PBEsol run on Nb2CSb (R-3m, No. 166) finished: DOS near E_F (about ±0.4 eV) = 0.636 states/eV per atom
vdW-DF2 run on Ti7VSi8 (Pmmm), Hf substituting for Ti (site 5 of 5), 7.14% Hf finished: DOS near E_F (about ±0.4 eV) = 0.648 states/eV per atom
LDA run on Zr3TaSe8, P substituting for Se (site 4 of 4) in a sheet, 6.25% P finished: DOS near E_F (about ±0.4 eV) = 0.294 states/eV per atom
rVV10 run on TaPt3Se6Te2 (P3m1, No. 156), neutral Te antisite on the Pt site (site 3 of 3), supercell size: 36 atoms finished: DOS near E_F (about ±0.4 eV) = 0.442 states/eV per atom
HSE06 run on Hf6Zr2Mn (P-62m, No. 189), neutral missing Hf atom (14-fold site), supercell size: 27 atoms finished: DOS near E_F (about ±0.4 eV) = 0.834 states/eV per atom
PBEsol run on A15 V3Sn, Mo on the vanadium site, 4.17% Mo doping finished: DOS near E_F (about ±0.4 eV) = 1.317 states/eV per atom
r2SCAN run on B1 YbAs, Y on the Yb site, 1 in every 16 substituted (remark: doubtful) finished: DOS near E_F (about ±0.4 eV) = 4.864 states/eV per atom
r2SCAN run on WRu2Pt (P4/mmm, No. 123), neutral Ru antisite on the Pt site, supercell size: 32 atoms finished: DOS near E_F (about ±0.4 eV) = 0.556 states/eV per atom